DFT results

Within r2SCAN, a neutral Ca monovacancy in CaLa2Zn3 [P4/mmm] (24-atom cell) is found to have a mean outward shift of the defect site's first shell of neighbours of 0.045 Å and a largest shift of a host atom of 0.133 Å.
A neutral Ge monovacancy (next to 2 Ge and 2 Sn) in Sn2Ge3 [I41] (30-atom cell) was studied in r2SCAN, where its mean outward shift of the defect site's first shell of neighbours equals -0.368 Å and its largest shift of a host atom equals 0.584 Å.
A neutral Co-on-Al antisite (site 1 of 3) in TiCo6Al5 [Cmmm] (36-atom cell) was studied in r2SCAN, where its mean outward shift of the defect site's first shell of neighbours equals -0.032 Å and its largest shift of a host atom equals 0.038 Å.
Within HSE06, a neutral Hf monovacancy (site 2 of 2) in Hf2ZrSiC4 [P3m1] (32-atom cell) is found to have a mean outward shift of the defect site's first shell of neighbours of 0.273 Å and a largest shift of a host atom of 0.798 Å.
Within r2SCAN, a neutral Sb-on-In antisite (site 3 of 6) in In2AsSb [Pm] (24-atom cell) is found to have a mean outward shift of the defect site's first shell of neighbours of 0.108 Å and a largest shift of a host atom of 0.154 Å.
Within r2SCAN, a neutral Pt monovacancy (next to 4 Cu and 8 Pt) in Pt6CuIn [P4/mmm] (32-atom cell) is found to have a mean outward shift of the defect site's first shell of neighbours of -0.052 Å and a largest shift of a host atom of 0.067 Å.
Within r2SCAN, a neutral Pd vacancy in SrPd2Au4 [I4/mmm] (28-atom cell) is found to have a mean outward shift of the defect site's first shell of neighbours of -0.015 Å and a largest shift of a host atom of 0.110 Å.
A neutral Al monovacancy (site 1 of 2) in TaRu5Al4 [P-1] (30-atom cell) was studied in r2SCAN, where its mean outward shift of the defect site's first shell of neighbours equals -0.038 Å and its largest shift of a host atom equals 0.083 Å.